Crystal & Symmetry & Case & Theory & Remark & Mean electron mass [m_e] \\
\hline
strontium manganese oxide SrMn2O4 & C2/c, No. 15 & +0.5% uniaxial strain along [100] & GGA-PBE & doubtful & 1.37 \\
SnGeO2 & Cmc21, No. 36 & at 3 GPa & rev-vdW-DF2 & - & 0.34 \\
SrC2N2S2 & C2/c, No. 15 & -1% biaxial strain in the (001) plane & r2SCAN meta-GGA & doubtful & 1.64 \\
Zn4TeSeS2 & Cm, No. 8 & - & PW91 & - & 0.13 \\
potassium dichloroargentate (KAgCl2) & P-3m1, No. 164 & - & DFT-LDA & - & 0.35 \\
silver sulfide bromide (Ag3SBr) & R3, No. 146 & - & vdW-DF-cx & - & 0.20 \\
gallium aluminum oxide GaAlO3 & R-3, No. 148 & -1.2% uniaxial strain along [0001] & GGA-PBE & - & 0.31 \\
GeSi2 & P-3m1, No. 164 & - & DFT-LDA & - & 0.26 \\
Ag2LiCl2Br & P3m1 & +1.5% biaxial strain in the (0001) plane & GLLB-SC & - & 0.33 \\
Pb4SSeTe2 & C2/m, No. 12 & - & GGA-PBE & doubtful & 0.14 \\
ZrPtS2Se2 & - & ultrathin sheet, +3% uniaxial strain in its plane, at right angles to a shortest lattice vector, other dimensions held & revPBE & - & 0.44 \\
rhombohedral lanthanum ferrite & - & at 6 GPa & GGA-PBEsol & doubtful & 1.13 \\
scandium tantalate (ScTaO4) & I-4m2, No. 119 & - & GGA-PBE & doubtful & 0.50 \\
cesium silver oxide CsAgO & Cmcm, No. 63 & - & PBE+U+D3 & - & 0.89 \\
indium aluminum nitride InAl5N6 & P3m1, No. 156 & on the lattice of InGa5N6 & GGA-PBEsol & - & 0.29 \\
indium aluminum phosphide InAl4P5 & R3m, No. 160 & +0.5% uniaxial strain along [0001] & GGA-PBEsol & - & 0.34 \\